At the optB88-vdW//r²SCAN+rVV10 level, the reaction Ru(PhEt)(Et-chd) → Ru(PhEt)* + Et-chd* (Ru(PhEt)(Et-chd) = (1-ethyl-1,4-cyclohexadiene)(ethylbenzene)ruthenium) at a full inhibitor layer of (dimethylamino)trimethylsilane (bound by SiMe3(NMe2) → SiC5H14N* + ½ H2; 1.9 per nm²), less one molecule per cell, on Ru(0001) (clean surface) (1.57 nm² cell) (remark: not checked against measurements; the inhibitors move aside, over an unknown barrier) shows an energy change of reaction from isolated reactants to adsorbed products of -1.82 eV.
According to RPBE//rev-vdW-DF2, the surface reaction NHNH_ads → NHN_ads + H_ads on single-crystal Mo(111) (remark: not checked against measurements) has a surface reaction energy ΔE, each adsorbate in its own cell of -0.21 eV.